[DFT (PBEsol)] InGaAlSb3 (#156), +1.5% [1-100] uniaxial strain: cell volume per atom = 31.0 Å3/atom
[SevenNet-0 (machine-learned potential)] TiBiFe2O6 (#146), -0.75% [0001] uniaxial strain (remark: not the ground state): cell volume per atom = 12.0 Å3/atom
[DFT (PBE)] ordered Zr0.6Ti0.4O2 (#139): cell volume per atom = 10.5 Å3/atom
[PET-OMat-S (machine-learned potential)] Zr3Ge3N8 (#146): formation energy per atom = -0.66 eV atom⁻¹
[DFT (PBE)] ZrNb3Si4 (#6): electronic DOS in a window of about ±0.2 eV centered on the Fermi energy = 0.563 states/eV per atom
[DFT-LDA] Sc2Ge2Se5, isolated sheet, +2% in-plane biaxial strain: E(ε) − E(0) = 5.823 meV atom⁻¹, avg. in-plane σ2D (tension > 0) = 3.401 N/m
[PBE+D3(BJ)] CuAlCl2Br2 (#8), under uniaxial strain of +2% in the [010] direction, other dimensions fixed: electron band mass = 0.40 mₑ
[DFT (PBE)] scandium orthoaluminate (#8) (remark: doubtful): hole effective mass mh* harmonically averaged over directions = 2.638 mₑ